{"compound": "tetragonal MoSi2", "system": "(110)-oriented single crystal, current direction [1-11], completely diffuse boundary scattering at the surfaces", "method": "r2SCAN + a Boltzmann size-effect model", "remark": "not checked against measurements; its bulk resistivity comes from a calculation that missed its lab check", "square-wire resistivity at 295 K and 5 nm linewidth [μΩ·cm]": 133, "square-wire resistivity at 295 K and 10 nm linewidth [μΩ·cm]": 72.5, "square-wire resistivity at 295 K and 20 nm linewidth [μΩ·cm]": 42.2}
{"compound": "EtCp adsorbed on Al/Ir-terminated IrAl(110)", "method": "optB88-vdW//rev-vdW-DF2", "remark": "the same calculation in rev-vdW-DF2 missed its lab check", "formation energy relative to CH4(g) and H2(g) [eV]": 5.73}
{"compound": "TaN", "space_group": "Fm-3m", "system": "randomly placed Al atoms on Ta sites, 24% of Ta sites, equivalent to 12.0 per 100 total lattice sites", "method": "LDA on PBEsol geometries", "remark": "the perfect host distorts too", "DOS at E_F [states/(eV atom)]": 0.26}
{"compound": "fluorinated monoclinic HfO2(-111) surface (18.3 F/nm²)", "system": "surface Hf atom (bonded to 3 O and 3 F, and to N of the adsorbate; 2.2 Å below the adsorbate-free surface's top heavy atom) beside intact adsorbed aniline, 0.76 nm⁻² coverage", "method": "PBEsol ΔSCF on r2SCAN+rVV10 geometries", "remark": "its lab check passed, but had no case like this; the surface is metastable, as it has a lower form; a bond of the surface opens; less sure, as electrons probably drifted into a level that the hole pulls down; less sure for a transition metal in a compound", "Hf 4f7/2 chemical shift referenced to the substrate's own Hf 4f7/2 line [eV]": 0.59}
{"compound": "a-InGaZnO4 functionalized with OH at 6.9 groups/nm²", "system": "Cl atom (in a molecule with no bond to the surface; accepting 2 H bonds from O) of intact adsorbed SiMe3Cl, 0.86 nm⁻² coverage", "method": "HSE06 ΔSCF on r2SCAN+rVV10 geometries", "remark": "not checked against measurements; one small patch, and a learned potential made the glass; the surface is metastable, as it has a lower form; partly dissociated, with a bond stretched by over 18%; at best metastable, as a reacted form is lower", "chemical shift ΔE_b of the Cl 2p3/2 photoelectron line against Si-bonded Cl in trimethylsilyl chloride vapour [eV]": -2.91}
{"compound": "first transition state in the aqueous oxidation of the Si-Si bond of Si(OH)F-Si on an edge of a ten-atom cage cut from silicon and capped with H, as on a (100) face (a cluster model of silicon) by H2O2", "system": "3 further explicit waters, etchant at 1 mol/L, multistep oxidation; at this point: Si-O forms and H transfer", "method": "ωB97M-V/SMD//B3LYP-D4", "Wiberg bond index (WBI) for the Si-Si bond to the departing group": 0.89, "IAO charge on the central Si atom [e]": 1.15, "IAO atomic charge on the departing Si atom [e]": -0.03, "Wiberg index of the developing Si···O bond": 0.36}
{"compound": "(0001)-oriented wurtzite Ga0.67Sc0.33N between short-circuited niobium-terminated NbN(111) electrodes", "system": "8-cation-layer film, minority cations ordered in zigzag chains, rocksalt NbN electrodes strained to the film lattice, monodomain with sharp interfaces, at the contact where P points away from the electrode", "method": "r2SCAN+rVV10", "remark": "not checked against measurements; the electrode is strained by up to 6.2%", "number of contacts per unit area between film N and electrode Nb atoms [per nm²]": 10.6, "shortest N(film)–Nb(electrode) distance [Å]": 2.08, "mean interfacial bond length between film N and electrode Nb [Å]": 2.11, "number of contacts per unit area between film Sc and electrode Nb atoms [per nm²]": 10.6, "shortest Sc(film)–Nb(electrode) distance [Å]": 3.18, "mean interfacial bond length between film Sc and electrode Nb [Å]": 3.19}
{"compound": "beta-Si3N4", "system": "Se incorporated on the N sublattice, Wyckoff position 2c, coordinated by 3 Si at an average distance of 1.73 Å", "method": "r2SCAN", "no. of unpaired electrons for defect charge +2": 1, "no. of unpaired electrons for defect charge +1": 0.0, "no. of unpaired electrons for defect charge -1": 0.0, "μ_Se in the PAW sphere at defect charge state q = +2 [Bohr magnetons]": 0.37}